First-principles data

TiSiO4 in I41md
functional: MACE-MPA-0 (machine-learned potential)
remark: doubtful: the cell and its end members may not have kept one structure
mixing energy relative to TiO₂ and SiO₂ in the P42/mnm structure: 56.53 meV per atom